Simulation summary

Crystal  Symmetry  System  Theory  Remark  Result
Ca2NiSn2  C2/m  substitutional As on the Sn site (9-fold site), 1 out of 12  r²SCAN+rVV10  -  DOS near E_F (about ±0.4 eV) 0.471 states/eV per atom
CaZnP(110) surface  C2/m  film 3.7 angstroms in thickness  HSE06+BSE  -  binding energy of the lowest Q = 0 exciton 0.891 eV; optical gap (lowest bright exciton) 0.614 eV
ordered Cs0.625Na0.375Te  Cm  -  HSE06  doubtful: the cells may differ in a second way, such as a distortion that only some of them made, so their differences needn't come from the stated change  theoretical band gap E_g 1.57 eV
ordered Ta0.5Nb0.5Ni5  P-1  -  r2SCAN  -  DOS near E_F (about ±0.4 eV) 0.902 states/eV per atom; ΔE_mix vs. C2/m TaNi5 and C2/m NbNi5 -0.034 meV/atom
Al2SSe2  I41md  Sb substituting for S, 1 in 6  TASK  -  total spin moment per cell 1 Bohr magnetons; maximum spin magnetic moment on a single atom 0.362 Bohr magnetons
Ba2HfO4(001) surface  I4/mmm  film 13.3 angstroms in thickness  PBEsol  doubtful: the cell, or its vacuum, may be too small for this result  EA 0.86 eV
Sr2CN2F2  P-3m1  -  SevenNet-l3i5+D3(BJ) (machine-learned potential)  -  atomic volume 17.0 Å3/atom
BaB2GeO6  R-3  substitutional Ga on the Ge site, 1 out of 7  HISS  -  theoretical largest gap near E_F 6.499 eV; theoretical HOMO-LUMO gap 0.252 eV; total spin moment per cell 1 Bohr magnetons; maximum spin magnetic moment on a single atom 0.098 Bohr magnetons
Co2PtNi  P4/mmm  neutral N at an interstitial site, relative to the pure elements, supercell of 32 atoms  PBEsol  -  energy of formation 0.33 eV
Mg2HfTi3O10  Cm  -  HSE06  -  lattice parameter along the a axis 9.855 angstrom; cell parameter along the b axis 3.791 angstrom; lattice parameter c 10.08 angstrom; ∠(a, c) of the conventional cell 91.02 °
Pt2CuAl3  P-4m2  substitutional Cd on the Al site (next to 4 Pt), 1 out of 12  r2SCAN  -  DOS near E_F (about ±0.4 eV) 0.367 states/eV per atom
Ti4Ir3  -  film with its surfaces parallel to the (10-10) planes, thickness ~13 Å, Nb replacing the outermost Ti atoms  HISS  -  work function 3.79 eV
Co6Cu  C2/m  substitutional Au on the Co site (next to 10 Co and 2 Cu), 1 out of 30  r2SCAN  -  DOS near E_F (about ±0.4 eV) 0.764 states/eV per atom; spin polarization near E_F -64.64 %; total spin moment per cell 53.59 Bohr magnetons; maximum spin magnetic moment on a single atom 1.967 Bohr magnetons
NbRh  -  film with its surfaces parallel to the (001) planes, thickness ~11 Å, Ta replacing the outermost Nb atoms  HSE06  -  DOS near E_F (about ±0.2 eV) 0.509 states/eV per atom
La3AgSnS7  P6_3  substitutional As on the S site (site 3 of 3), 1 out of 28  r2SCAN  -  total spin moment per cell 1 Bohr magnetons; maximum spin magnetic moment on a single atom 0.359 Bohr magnetons
MgAu2Al  I4/mmm  -  r2SCAN  -  DOS near E_F (about ±0.4 eV) 0.251 states/eV per atom